Within r²SCAN, tetragonal YScO₂S (#99) (calculated at 600 K) is found to have a third-order force as a percentage of the second-order force for classical thermal displacements of 20, a 4ph percentage of the scattering rate of heat-carrying modes of 13 and a coherences' conductivity κ_C as a percentage of total lattice thermal conductivity of 4.
C2H14CuF8N2O4V2 (P-1) was studied in r2SCAN+U+rVV10, where its average phonon frequency of the N atoms equals 737 cm^-1, its average phonon frequency of the H atoms equals 1744 cm^-1, its average phonon frequency of the Cu atoms equals 205 cm^-1, its average phonon frequency of the V atoms equals 354 cm^-1, its average phonon frequency of the C atoms equals 820 cm^-1 and its average phonon frequency of the O atoms equals 435 cm^-1.
rhombohedral LiSr₃Be₃(BO₃)₃F₄ (#160) was studied in r²SCAN, where its largest ω_LO among the polar modes equals 1386 cm^-1.
Within HSE06+SOC, holes in tetragonal LaBiO₂Te (#107) is found to have a Seebeck coefficient S at T = 900 K and doping concentration 1e+18 cm⁻³ of 605 uV/K, a Seebeck coefficient S at T = 900 K and doping concentration 1e+19 cm⁻³ of 571 uV/K, a Seebeck coefficient S at T = 900 K and doping concentration 1e+20 cm⁻³ of 375 uV/K and a Seebeck coefficient S at T = 900 K and doping concentration 1e+21 cm⁻³ of 178 uV/K.
Within r²SCAN, orthorhombic SrLa₂O₄ (#62) (calculated at 300 K) is found to have a κ_L of 1.7 W m⁻¹ K⁻¹, an isotopically pure lattice thermal conductivity of 1.7 W m⁻¹ K⁻¹, a lattice thermal conductivity at a grain size of 100 nm of 1.5 W m⁻¹ K⁻¹, a lattice thermal diffusivity (D_lat) of 0.76 mm²/s, a volumetric heat capacity at constant volume of 2.19 MJ/(m³ K) and a heat-capacity-weighted anharmonic linewidth-to-frequency ratio in percent of 5.6.
Within HSE, monoclinic Ba₂Zn(BO₃)₂ (#12) is found to have a high-frequency dielectric constant of 3.30, a refraction index of 1.82, an optical birefringence of 0.107, a normal-incidence reflectance below the band gap of 0.084 and an electronic polarizability α_e of 14.4 Å³ per formula unit.
monoclinic Rb₂FeI₄ (#4) was studied in HSE, where its high-frequency dielectric constant equals 3.24, its refraction index equals 1.80, its optical birefringence equals 0.015, its normal-incidence reflectance below the band gap equals 0.082 and its electronic polarizability α_e equals 30.7 Å³ per formula unit.
monoclinic AlCl₃ (#12) was studied in r2SCAN+rVV10, where its specific heat at constant volume at 298 K equals 0.664 J g⁻¹ K⁻¹.